We ran harmonic transition-state theory on rev-vdW-DF2 on the reaction Ru(tmm)(CO)3* → Ru(CH2C(CH)CH2)(CO)3* + H* on Ru(0001) precovered with 10.1 O per nm² (1.59 nm² cell, tmm: trimethylenemethane) (remark: this method missed its lab check on clean surfaces' barriers; may be too fast, as any rise to the separated fragments isn't counted) and found that its log10 k_f(200 °C) in s⁻¹ is 4.0, its log10 k_f(300 °C) in s⁻¹ is 5.5, its log10 k_f(400 °C) in s⁻¹ is 6.6 and its log10(reaction probability per collision from the gas) at 300 °C, site blocking by the layer ignored is -1.3.
When the splitting of an adsorbed H2 molecule into 2 H adatoms on Mo(110) is calculated with harmonic transition-state theory on optB88-vdW//rev-vdW-DF2 (remark: the same calculation in rev-vdW-DF2 missed its lab check on barriers; it probably has a faster way to split), the log10 k_f(200 °C) in s⁻¹ is 12.7, the log10 k_f(300 °C) in s⁻¹ is 12.8, the log10 k_f(400 °C) in s⁻¹ is 12.8, the log10 of the reverse rate coefficient in s⁻¹ per surface site at 300 °C, for unit coverages of the reacting species is 4.7 and the common logarithm of the reaction probability per molecule striking the surface from the gas at 300 °C is 0.0.